TiNbCAs (P-6m2) was studied in r2SCAN, where its N(E) within ~0.4 eV of E_F equals 0.312 states/eV per atom.